formula, space group, system, theory, density of states within about 0.2 eV of the Fermi level [states/eV per atom], energy relative to the unstrained cell [meV/atom], "uniaxial stress, positive in tension [GPa]"
InBSb2, P-4m2, -1% uniaxial strain along [100], DFT-PBEsol, 0.150, 0.356, -0.463